Crystal & System & Theory & Remark & Molecular ΔE$_{ads}$ (negative for binding) [eV] \\
\hline
amorphous SiO$_{2}$ with 4.1 OH/nm² & bis(ethylcyclopentadienyl)ruthenium adsorbed on a full inhibitor layer of butanoic acid (bound by nPrCOOH + OH* → C4H7O2* + H2O; 3.4 per nm²), less one molecule per cell,, lateral cell area: 1.45 nm² & optB88-vdW//r²SCAN+rVV10 & not checked against measurements; one patch of a glass that a learned potential made; the slab has a lower form & -1.06 \\